Calculated properties

Calculations on tetragonal CrTiN (P4/nmm) with HISS yield a lowest q = 0 optical phonon frequency ν_opt (minus sign if imaginary) of 193.9 1/cm.
Calculations on rhombohedral Al4In3P6As (R3m) with GFN1-xTB (tight binding) yield a V/N of 23.5 Å3/atom.
With DFT-PBEsol, we obtain for Na2HgBrCl3 (Amm2) (remark: doubtful) a m_h* (harmonic average over directions) of 1.339 m0.
With DFT-HSE06, we obtain for rhombohedral InLaSe2 (R3m) a lowest q = 0 optical phonon frequency ν_opt (minus sign if imaginary) of 37.78 1/cm.
Calculations on orthorhombic CuPdRhSc (Pmmm) with DFT-r2SCAN yield a ΔH_f of -0.68 eV atom⁻¹.
With SCAN+rVV10, we obtain for double perovskite Ba2ScNbO6 (Fm-3m) a ΔH_f of -3.56 eV atom⁻¹.
With DFT-PBEsol, we obtain for Sc2In2GaN5 (C2/m) a B_0 of 197 GPa.
Calculations on rhombohedral SnGe4Se4Te (R3m) with SevenNet-l3i5 (machine-learned potential) yield a V/N of 25.8 Å3/atom.
With MS-PBEl, we obtain for rhombohedral Ga5InAs6 (R3) a calculated smallest valence-to-conduction band gap at the same k-point of 0.308 eV.
With DFT-r2SCAN, we obtain for monoclinic Cd2ZnMgTe3Se (Cm) (remark: doubtful) an ε_s of 9.8.
Calculations on monoclinic NbLuS4 (C2/c) with DFT-PBEsol yield a B_0 of 84 GPa.
Calculations on tetragonal AlNaO2 (I-42d) with mBEEF yield a ΔH_f of -2.88 eV atom⁻¹. When AlNaO2 (Pna21) is measured, the formation enthalpy is -273 kcal/mol (298 K).
With DFT-r2SCAN, we obtain for orthorhombic MoHfGe (Pnma) (biaxially strained by -1% in the (010) plane) an a-axis length of 6.909 Å, a unit-cell parameter b of 3.573 Å, a length of lattice vector c of 8.232 Å, a D_calc of 11.34 g/cm³, an average distance from each atom to its closest neighbor of 2.621 Å and a shortest bond length from Mo to its first coordination sphere of 2.558 Å.
With DFT-r2SCAN, we obtain for Zr4AlAsN2 (P-6m2) (on the lattice of Ti4AlAsN2) a phonon-limited basal-plane resistivity at 300 K of 23.57 μΩ-cm, a c-axis electron-phonon resistivity at 300 K of 30.07 μΩ-cm, an electron-phonon interaction constant lambda of 0.314 and an electron mean free path at 300 K of 8.640 nm.
Calculations on orthorhombic NbZr3C4 (Cmmm) with BLYP yield a V/N of 13.0 Å3/atom.
Calculations on triclinic SnIn5Sb3Te (P1) (-3.6% uniaxial strain parallel to [010]) with DFT-PBEsol yield an E_strained − E_unstrained of 6.729 meV per atom and a uniaxial stress (+ tensile, − compressive) of -1.703 GPa.